{"compound": "monoclinic ordered InSb0.25P0.25As0.5", "space_group": "Pm, no. 6", "method": "PET-OMAD-S (machine-learned potential)", "enthalpy of mixing ΔH_mix from the R3m end members In2PAs and In2SbAs [meV atom⁻¹]": 11.91}